Computed values

formula	case	method	remark	initial-state O 1s core-level binding energy shift relative to the O average in the defect-free film [eV]	defect-induced initial-state shift in the O 1s binding energy of the same atom [eV]
amorphous-phase InGaZnO4	O atom (bonded to 1 In and 2 Ga; 3.87 Å from the defect) at an O vacancy (charge +2; the missing O was bonded to 3 In and 1 Zn; nearest metals Zn at 1.7 Å, In at 2.2 Å, In at 2.3 Å, Ga at 3.1 Å and Ga at 3.3 Å)	r2SCAN meta-GGA	not checked against measurements; a learned potential made the glass; includes a lasting rearrangement of the glass; without the cell's charged background, about 0.2 eV higher per unit of positive charge; with the core hole its sign may differ	0.17	0.29